DFT results

- Sn$_4$AuSb$_2$ (space group C2/m): PET-OMAD-S (machine-learned potential) (remark: without LO-TO splitting) highest-frequency Γ mode without LO–TO splitting 176 1/cm
- AlAuNiZr (space group P$\bar{3}$m1): PET-MAD-S 1.6 (machine-learned potential) cell volume per atom 16.5 Å³ per atom
- La2AgIn3 (space group P3m1): PBEsol (remark: without LO-TO splitting) highest-frequency Γ mode without LO–TO splitting 157 1/cm
- CaPd2Sn (space group P63/mmc), Ge substituting for Sn, 1 in 8: r2SCAN substitution energy E$_{sub}$ 0.30 eV